Simulation summary

AgLi<sub>2</sub>CuS<sub>2</sub> (space group No. 187) by SevenNet-0 (machine-learned potential) -> volume 17.0 Å³ per atom